Calculated properties

Crystal; Space group; System; Theory; N↑ − N↓ in the atom's Voronoi cell [electrons]
monoclinic HfO2; P21/c; defect pair of substitutional tungsten on the hafnium site and a vacant oxygen site, charge 0, spin 1, on the O site with 4 Hf at a mean 2.20 Å, about C1 symmetry, nucleus: Hf with 6 O at 2.06 to 2.19 Å, 3.32 Å from the atom with the most spin; DD-PBE0 on HSE06 geometries; -0.005
4H-SiC; -; defect pair of a carbon-on-silicon antisite and substitutional chlorine on the carbon site, 4H polytype, charge 0, spin 1/2, on the hexagonal site of C and the quasi-cubic site of Si, about Cs symmetry, nucleus: Si with 4 C at 1.88 to 1.91 Å and 1 Si at 2.65 Å, 2.65 Å from the atom with the most spin, mean of 2 alike; DD-PBE0 on HSE06 geometries; 0.056